HSE run on AgTi2(101) slab (I4/mmm), 14.1 Å slab (remark: doubtful: it includes the strain energy of another functional's geometry) finished: surface energy per unit area = 2.06 J m⁻²
r²SCAN run on AgYS2(11-20) slab (P3m1), 4.0 Å slab finished: theoretical band gap = 2.62 eV
HISS run on ZnCu2La3(110) slab (P4/mmm), 10.3 Å slab (remark: doubtful: it includes the strain energy of another functional's geometry) finished: surface energy per unit area = 0.81 J m⁻²
PBEsol+DMFT run on W5Nb2 (R-3m) finished: theoretical band gap = 0.00 eV
rev-vdW-DF2 run on AgZr4 (I4/mmm) (remark: doubtful: it includes the strain energy of another functional's geometry) finished: formation energy = -0.06 eV per atom
mBJ run on Hf4ZrSnN8 (Amm2) finished: mh* (harmonic average over directions) = 0.656 m₀
AM05 run on Ba5Mg4In4 (C2/m), (101) surface, 4.7 Å film (remark: doubtful: it includes the strain energy of another functional's geometry) finished: surface energy per unit area = 0.64 J m⁻²
r²SCAN run on Cd3BeTe4 (I-42m) finished: formation energy = -0.52 eV per atom